Simulation summary

Crystal & Space group & Case & Functional & Remark & Result \\
\hline
single Ti atom on freestanding pristine monolayer 1H-MoSe$_{2}$ & - & - & r²SCAN+rVV10 & not checked against measurements; the saddle is unconfirmed; the highest hop lies on one face, not in the crossing; assumes that the spin changes freely; a lower state that displaces an atom of the sheet isn't counted & barrier to pass through the sheet from its deepest site 1.05 eV \\
substitutional N at the O site in a-InGaZnO with In:Ga:Zn = 2:1:3 & - & at an O site originally bonded to Ga at 1.86 Å, Zn at 1.95 Å, Ga at 1.95 Å & HSE06 hybrid DFT & a learned potential made the glass; not checked against measurements, and a related check on crystals missed; one site in one model & transition level above valence band (+1/-1) 1.71 eV \\
isolated Al adatom on Ni(100) & - & - & transition-state theory on RPBE & the same calculation in r2SCAN+rVV10 missed its lab check on barriers; the prefactor is assumed, and may be tenfold off & rate per path of exchange with a surface atom (25 °C) 0.0048 s⁻¹; rate per path of exchange with a surface atom (100 °C) 5.4 s⁻¹; rate per path of exchange with a surface atom (250 °C) 16000 s⁻¹; rate per path of exchange with a surface atom (400 °C) 1.4e+06 s⁻¹ \\
rock salt ZnO with Se on 4.17% of the anion sites & - & stress-free, Zn48O46Se2 cell & HSE06 on r²SCAN+rVV10 geometries & the same calculation in r2SCAN+rVV10 missed its lab check & energy relative to the wurtzite phase 320.6 meV per formula unit \\
tetragonal ordered In$_{0.5}$Al$_{0.5}$P & P$\bar{4}$m2 & Pd in an interstitial position & DD-RSH-CAM & a lower state may be missing; less sure for a partly filled d or f shell; this method missed its lab check & transition level above valence band (+1/0) 0.15 eV; transition level below conduction band (+1/0) 2.23 eV \\
diamond cubic Si & Fd-3m & Ge on Si's site next to Se on Si's site, net spin 0 μB at charge +2 and 1 μB at charge +1 & HISS & such barriers missed their lab check, and real ones can be far lower & Marcus capture barrier (electron capture at charge +2) 2.37 eV \\
amorphous multicomponent oxide with In, Ga and Zn cations in a mole ratio of 4:1:1 & - & In atom (bonded to 5 O at 2.00 to 2.33 Å), defect-free, quenched sample 6 & r²SCAN with semicore states & such values missed their lab check, which had only other elements; a learned potential made the glass & quadrupole coupling C_Q of ¹¹⁵In 286 MHz \\
trigonal Ni$_{2}$Al$_{3}$ & P$\bar{3}$m1 & Ar at a vacancy trap on the Al sublattice, the lowest of the inequivalent Al sites, Ar next to 5 Al and 2 Ni, host Ni displaced off the lattice sites & r2SCAN meta-GGA & rough, from a coarse k-mesh & relaxation volume 9.8 Å³ \\